{"compound": "Au2In", "space_group": "I4/mmm, No. 139", "method": "r2SCAN", "nearest neighbours (Au–Au) [Å]": 2.81, "nearest neighbours (Au–In) [Å]": 2.81}
{"compound": "La2TiRh4Ge3", "space_group": "P-4m2", "method": "r2SCAN", "electrons per atom (filled shells, La 5d)": 2.1, "band centre from the Fermi level (filled shells, La 5d) [eV]": -2.53, "electrons per atom (filled shells, La 4f)": 0.2, "band centre from the Fermi level (filled shells, La 4f) [eV]": -1.95, "electrons per atom (filled shells, Ti 3d)": 2.7, "band centre from the Fermi level (filled shells, Ti 3d) [eV]": -2.07}
{"compound": "PaSc3Tc3", "space_group": "R3m, No. 160", "method": "r2SCAN", "mean Bader charge (Pa) [e]": 0.59, "mean Bader charge (Sc) [e]": 1.41, "mean Bader charge (Tc) [e]": -1.60}
{"compound": "CO2Ti3", "space_group": "Fddd, No. 70", "method": "r2SCAN", "electrons per atom (filled shells, Ti 3d)": 2.6, "band centre from the Fermi level (filled shells, Ti 3d) [eV]": -3.55, "electrons per atom (filled shells, C 2p)": 3.3, "band centre from the Fermi level (filled shells, C 2p) [eV]": -4.50, "electrons per atom (filled shells, O 2p)": 5.0, "band centre from the Fermi level (filled shells, O 2p) [eV]": -7.26}
{"compound": "PtZnZr", "space_group": "Pnma, No. 62", "method": "r2SCAN", "field gradient Vzz (Zr) [×10²¹ V/m²]": 4.74, "field gradient's asymmetry (Zr)": 0.02, "quadrupole coupling size (Zr) [MHz]": 20.2, "highest NQR line (Zr) [MHz]": 6.05, "field gradient Vzz (Zn) [×10²¹ V/m²]": 3.30, "field gradient's asymmetry (Zn)": 0.77}
{"compound": "ZrNb2W", "space_group": "P4/mmm", "method": "r2SCAN", "interband ε2 (3 eV)": 18, "interband ε2 (5 eV)": 19}
{"compound": "Al5BaPd2", "space_group": "Immm, No. 71", "method": "r2SCAN", "volume [Å³ per atom]": 20}
{"compound": "C5H11N3S", "space_group": "P21/c", "method": "r2SCAN+rVV10", "electron density of states mass [m_e]": 2.5, "effective density of conduction states at 300 K [per cm³]": 9.9e+19, "distance to the next conduction band [eV]": 0.17, "hole mass [m_e]": 4.7, "hole density of states mass [m_e]": 6.4, "effective density of valence states at 300 K [per cm³]": 4.1e+20}